Calculated properties

HSE12s gives CrInMo4V6 (space group Imm2) (remark: doubtful: it includes the strain energy of another functional's geometry) an energy relative to the composition-weighted average of V6Cr5In and V6Mo5In in their Immm forms of 19.46 meV atom⁻¹.